Al8PAs5Sb2 [R3m, rhombohedral] by DFT (PBEsol) => me* 0.34 mₑ